Simulation summary

Q: What does r²SCAN give for a Zn atom (bonded to 4 O; 3.58 Å from the defect) (the higher in shift of 2 such) at interstitial H (charge -1; as H on metal; nearest metals Ga at 1.7 Å, In at 2.0 Å, In at 2.4 Å, In at 3.2 Å and Ga at 3.4 Å) in InGaZnO₄ in a low-density amorphous state at 4.75 g/cm³ (remark: not checked against measurements; a learned potential made the glass; usually not the lowest form at this charge; without the cell's charged background, about 0.2 eV higher per unit of positive charge; with the core hole its sign may differ)?
A: The initial-state contribution to the Zn 1s binding energy shift from the average over Zn atoms in the defect-free film is 0.02 eV and the Zn 1s BE shift (initial state only, same atom, defective minus pristine) is -0.01 eV.

Q: What does GGA-PBEsol give for Si in Fd-3m (under [110] uniaxial compressive stress)?
A: The compressive load per unit instantaneous area at 0.8% axial shortening is 1.28 GPa, the compressive load per unit instantaneous area at 2% axial shortening is 3.29 GPa, the compressive load per unit instantaneous area at 4% axial shortening is 6.79 GPa, the compressive load per unit instantaneous area at 6% axial shortening is 10.4 GPa, the compressive load per unit instantaneous area at 8% axial shortening is 13.7 GPa and the compressive load per unit instantaneous area at 10% axial shortening is 16.3 GPa.

Q: What does HSE06 give for the hydrogen–vacancy complex (Hᵢ–V_B) in h-BN (at the measured lattice, charge 0, spin 1, about C2v symmetry, nucleus: N with 3 B at 1.44 to 1.45 Å, 2.36 Å from the atom with the most spin, mean of 2 alike, the higher in isotropic coupling's size of 2 such)?
A: The ¹⁴N Fermi contact hyperfine constant is 6.93 MHz, the ¹⁴N dipolar HFCC A_dip (A∥ = A_iso + 2A_dip) is 1.53 MHz, the net spin within the atom's Voronoi cell is 0.046 electrons, the net s-electron spin within the atom's projector augmented-wave sphere is 0.005 electrons and the Np↑ − Np↓ in the atom's PAW sphere is 0.036 electrons.

Task: estimate the LAK on r²SCAN geometries result for a Zn atom (bonded to 4 O; 3.27 Å from the defect) at an O vacancy holding one H (charge -1; as H on metal; the missing O was bonded to 1 In, 1 Ga and 1 Zn; nearest metals Ga at 1.8 Å, Zn at 2.0 Å, In at 2.5 Å, Zn at 3.0 Å and Zn at 3.3 Å) in amorphous phase of In-Ga-Zn-O with 2:1:2 cation stoichiometry (remark: such values missed their lab check; a learned potential made the glass; it may ionize in a larger cell; metals trap two of the electrons, and in HSE06 such forms are almost never as stable as charge +1; includes a lasting rearrangement of the glass).
Answer: QCC C_Q for Zn-67 12.7 MHz

Task: estimate the ωB97M-V//ωB97X-D3(BJ) result for gaseous TaH2F⁻ (anion of: fluorodihydridotantalum) (remark: a ground state's spin is unsure).
Answer: ground-state 2S + 1 value 4

Q: What does scalar-relativistic PBE0 give for an isolated pair of neutral Rh and Pb atoms (lowest electronic state found, classical scattering by the repulsive part of the potential, by centre-of-mass energy) (remark: not checked against measurements)?
A: The cross section for momentum transfer at an energy of 100 eV is 5.70 Å², the cross section for momentum transfer at an energy of 300 eV is 3.74 Å², the cross section for momentum transfer at an energy of 1000 eV is 2.15 Å² and the cross section for momentum transfer at an energy of 3000 eV is 1.21 Å².

Q: What does RPBE ΔSCF on r²SCAN+rVV10 geometries give for a Bi atom (bonded to 3 N) of gaseous tris(dimethylamido)bismuth (Bi(NMe2)3) (molecule in isolation) (remark: its lab check passed, but lacked some of these elements)?
A: The core-level Bi 4f7/2 binding-energy shift (relative to Bi bonded to 3 C in gaseous BiMe3) is 0.33 eV.

Q: What does r²SCAN+rVV10 give for the reaction Ru(EtCp)2 → C14H17Ru* + H* (by C-H scission; Ru(EtCp)2 = bis(ethylcyclopentadienyl)ruthenium) at a full inhibitor layer of 3-hexyne (bound by hexyne → C6H9* + ½ H2; 3.3 per nm²), less one molecule per cell, on clean Mo(110) (lateral cell area: 1.54 nm²) (remark: not checked against measurements)?
A: The ETS relative to the separated reactants is 0.01 eV, the energy barrier with respect to the adsorbed state is 0.73 eV, the ΔETS, inhibited minus uninhibited surface, each at its best site is 3.10 eV and the reaction energy from the separated reactants to the adsorbed products is -1.13 eV.

Task: estimate the ωB97M-V//r²SCAN+rVV10 result for the reaction Ru(PhEt)(Et-chd) → Ru(PhEt)* + Et-chd (Ru(PhEt)(Et-chd) = (1-ethyl-1,4-cyclohexadiene)(ethylbenzene)ruthenium) at a full inhibitor layer of bis(dimethylamino)dimethylsilane (bound by SiMe2(NMe2)2 + H* → SiC4H12N* + C2H7N; 0.7 per nm²) on SiOCH, modeled as methylated amorphous SiO₂ with 2.8 Si-CH₃ and 1.4 OH per nm² (lateral cell area: 1.45 nm²) (remark: not checked against measurements; a spectator ligand has slipped on or left its metal; one patch of a glass that a learned potential made; the slab may have a lower form).
Answer: reaction energy from the separated reactants to the separated products 3.05 eV

Q: What does r²SCAN+rVV10 give for the reaction Hf(NMe2)4 → Hf(NMe2)3* + NMe2* (dissociative adsorption) on bare bixbyite In2O3(111) (1.78 nm² slab cell)?
A: The change in the pre-reaction adsorption energy on including ZPE is 0.00 eV.

Q: What does GGA-PBEsol give for an ordered alloy with phosphorus at a site fraction x = 1/4 on the arsenic sublattice of GaAs in F-43m (P-43m Ga₄As₃P simulation cell, zero net charge)?
A: The average cell edge a reduced to the host unit cell is 5.605 Å.

Task: estimate the RPBE on rescaled r²SCAN geometries result for interstitial S in TiAl in P4/mmm (under 1 bar each of H2S and H2, if no compound forms) (remark: not checked against measurements; run without spin, though r2SCAN would give the crystal moments).
Answer: base-10 logarithm of the solid solubility of sulfur at 100 °C in atoms per matrix atom -14.4, base-10 logarithm of the solid solubility of sulfur at 400 °C in atoms per matrix atom -9.4 and base-10 logarithm of the solid solubility of sulfur at 800 °C in atoms per matrix atom -7.0

Q: What does PBE0-D3(BJ) on r²SCAN+rVV10 geometries give for the reaction Si-O + HBr → Si-Br + H-O of one molecule with one Si-O bond in porous organosilica glass (SiCOH) with Me/Si = 2/3 (simulation cell: Si₂₇C₁₈O₄₅H₅₄) (single typical site: bond length 1.61 Å, Si under attack with 4 O neighbors, departing O with 2 Si neighbors and a bond angle of 143°) (remark: the glass is a bond-switching model; the highest of 2 saddles)?
A: The calculated Γ-point band gap of the cell at the transition state is 5.67 eV.

Task: estimate the LAK on r²SCAN geometries result for an O atom (bonded to 4 Zn; to 3 Zn without the defect; 3.00 Å from the defect) at interstitial H (charge -1; as H on metal; nearest metals Ga at 1.5 Å, In at 2.3 Å, Zn at 2.5 Å, Zn at 2.5 Å and Zn at 3.1 Å) in amorphous In-Ga-Zn oxide (In:Ga:Zn = 1:1:4) (remark: such values missed their lab check; a learned potential made the glass; usually not the lowest form at this charge; includes a lasting rearrangement of the glass).
Answer: ¹⁷O NMR quadrupolar coupling parameter C_Q 1.75 MHz

Q: What does rev-vdW-DF2 give for adsorbed CCHC(O)CHCCHC on Ru(0001) (remark: this method missed its lab check)?
A: The formation energy taking CH₄(g), H₂O(g) and H₂(g) as reference states is 6.51 eV.

Task: estimate the r²SCAN + Boltzmann transport with a constant mean free path result for LuPt₂Si₂ in I4/mmm (at the r2SCAN equilibrium geometry) (remark: this method missed its lab check; a component's sign depends on the scattering that is assumed).
Answer: ordinary RH (B ∥ a, B → 0, 295 K) 1.94 ×10⁻¹⁰ m³/C, RH (ordinary, B → 0, B ∥ c, T = 295 K, negative if electron-like) 0.306 ×10⁻¹⁰ m³/C and orientation-averaged normal Hall coefficient at 295 K (low field, negative for n-type conduction) 1.40 ×10⁻¹⁰ m³/C

Q: What does HSE06 give for free-standing single layer of 1T-HfS₂ with one adsorbed fluorine atom (remark: depends on the cell's size; not checked against measurements)?
A: The binding energy of the free neutral atom to the sheet (positive if bound) is 1.93 eV.

Q: What does r²SCAN on HSE06 geometries give for the nitrogen–carbon complex (NO–CO) in α-Al₂O₃ (charge +2, spin 1/2, about C1 symmetry, nucleus: O with 4 Al at 1.84 to 1.96 Å, 2.64 Å from the atom with the most spin)?
A: The nuclear quadrupole coupling constant of ¹⁷O is 2.12 MHz and the net spin within the atom's Voronoi cell is 0.026 electrons.

Q: What does r²SCAN give for LaNiSn₂ in Cmcm (a < c < b)?
A: The lattice parameter a is 4.529 Å, the b-axis lattice constant is 18.286 Å and the c lattice constant is 4.553 Å.

Q: What does GGA-PBEsol give for ZrCu2Zn in Fm-3m (r2SCAN structure)?
A: The ballistic conductance per unit area across the (001) plane is 0.476 ×10¹⁵ S/m², the ballistic conductance per unit area across the (110) plane is 0.497 ×10¹⁵ S/m² and the ballistic conductance per unit area across the (111) plane is 0.511 ×10¹⁵ S/m².

Q: What does r²SCAN-D4//ωB97X-D3(BJ) give for the gas-phase dissociative ionization e⁻ + Zr(NMe2)2(OH)2 → Zr(NMe2)(OH)2 + NMe2⁺ + 2 e⁻ (remark: not checked against measurements; a ground state's spin is unsure; the ion is taken intact, though it has a lower isomer)?
A: The thermochemical threshold Eth(0 K) is 12.03 eV.

Task: estimate the GGA-PBEsol result for rutile TiO₂ with 2 Ga_Ti and 1 V_O per 8-f.u. cell (most energetically favorable configuration examined, (110) film with -2% biaxial misfit strain, symmetry Cm, ideal rutile parent-cell axes a ≤ b, constant-strain monodomain response at 0 K) (remark: the same calculation in r2SCAN+rVV10 missed its lab check; for one orientation of the dopants; seems to include a switch that may be irreversible; the cell is polar, so this may be a frozen ferroelectric's response; undoped rutile TiO2 comes out much too soft).
Answer: out-of-plane dielectric constant between fields of ±1 MV/cm 137, through-thickness polarization induced by a 1 MV/cm field (polarity with the weaker response) 8.93 μC/cm2 and stored energy density at an out-of-plane field of 1 MV/cm in the stiffer direction 4.23 J/cm³

Q: What does RPBE give for interstitial N at the Σ5 (210)[001] symmetric tilt grain boundary in fluorite NiSi₂ (one solute per 1.30 nm² of boundary area) (remark: not checked against measurements; the cut leaves faces that lie above the crystal's plain ones)?
A: The Rice-Wang change in work of separation per solute atom, solute left in its as-cleaved position (negative if embrittling) is 0.03 eV.

Task: estimate the one-shot HSE06 on r²SCAN+rVV10 orbitals and geometries result for a free-standing (101) slab of polar orthorhombic (Pca21) HfO₂ with 6 cation layers (c-axis polarization, per 36 Å² cell: 1 extra OH⁻ on the positive side, 1 extra H⁺ on the negative side) (remark: not checked against measurements).
Answer: E_surf (mean of both faces, relative to the crystal and free H2O at 0 K) 1.3 J/m2, ΔE vs. bulk m-phase (P21/c) and free H₂O at 0 K 546.3 meV per cation, parent bulk phase energy with the monoclinic (P21/c) bulk set to zero 71.9 meV per cation and total-energy change per pair of compensating surface charges, relative to the bare film, with H₂O consumed (negative if favored) -3.089 eV

Task: estimate the CCSD(T) with measured sublimation enthalpies and rev-vdW-DF2's formation energy of the solid result for the reaction TiI4(g) + 3/2 [AlI3]2(g) + 13/2 H2(g) → Al3Ti(s) + 13 HI(g).
Answer: ΔrH(298 K) 12.52 eV

Q: What does r²SCAN + T-matrix and Boltzmann transport give for a carbon-for-aluminum substitution (CAl) in cubic AlAs (charge 0, 1 unpaired e⁻, defect conc. 1E20/cm³) (remark: this method missed its lab check; leaves out scattering by the defect's spin or reorientation; the change in the bonds probably reaches beyond the atoms calculated)?
A: The κL reduction at room temperature is 48 % and the 1/κ_defective − 1/κ_pristine at room temperature is 9.1 m K/kW.

Task: estimate the rev-vdW-DF2//r²SCAN+rVV10 result for the reaction Ru(tmm)(CO)3 → Ru(tmm)(CO)2* + CO* (Ru(tmm)(CO)3 = tricarbonyl(trimethylenemethane)ruthenium) at a full inhibitor layer of 3-hexyne (bound by hexyne → C6H9* + ½ H2; 2.8 per nm²) on clean TiN(100) (lateral cell area: 1.78 nm²) (remark: not checked against measurements; from a constrained structure, not a true saddle; its electronic state is in doubt).
Answer: energy barrier with respect to the adsorbed state 1.82 eV

Task: estimate the ωB97M-V//ωB97X-D3(BJ) result for gaseous SnF3(NMe3) (name: trifluoro(trimethylamine)tin) (remark: not checked against measurements).
Answer: EA_ad (anion is a loosely bound fragment complex) 3.21 eV

Q: What does RPBE on r²SCAN geometries give for an extra Si atom in amorphous Ta50N32O18 (relaxed from the largest voids, mean over sites) (remark: not checked against measurements; a learned potential made the glass; the glass settled further at some sites)?
A: The solution energy relative to bulk Si is 0.73 eV.

Q: What does r²SCAN+rVV10 give for a short-circuited Mo(110)/Hf₀.₅Zr₀.₅O₂(001)/Mo(110) capacitor with a polar Pca2_1 film (8 cation planes thick, ordered alloy, bcc Mo strained to fit the film, abrupt single-domain model, polarization counted from cubic fluorite, with 1/2 O removed and 1/2 N added for each outermost cation at its top interface, at the bottom electrode) (remark: this method missed its lab check; includes any change in the interface's bonding)?
A: The n-type SBH difference between polarization states (away from minus toward the electrode) is 0.19 eV, the switching-induced shift of the electron injection barrier, extrapolated to a thick film (P away from minus toward the electrode) is 0.19 eV and the effective screening length of the electrodes is 0.015 Å.

Task: estimate the r²SCAN+rVV10 result for free-standing single layer of 1T-PtS₂ with one adsorbed aluminum atom (remark: the same atoms are lower as another defect; such values missed their lab check).
Answer: transition level ε(+2/+1) measured from the VBM -0.39 eV, transition level ε(+2/+1) measured down from the CBM 2.45 eV, CTL (+2/+1) w.r.t. vacuum -7.07 eV, transition level ε(+1/0) measured from the VBM 0.92 eV, transition level ε(+1/0) measured down from the CBM 1.14 eV and CTL (+1/0) w.r.t. vacuum -5.76 eV

Task: estimate the PBEsol on HSE06 geometries result for a phosphorus–gallium divacancy (VP–VGa) in cubic GaP (charge -1, spin 1/2, about Cs symmetry, nucleus: Ga with 3 P at 2.33 to 2.34 Å, with the most spin, mean of 2 alike) (remark: this charge is never the stable one).
Answer: net spin within the atom's Voronoi cell 0.221 electrons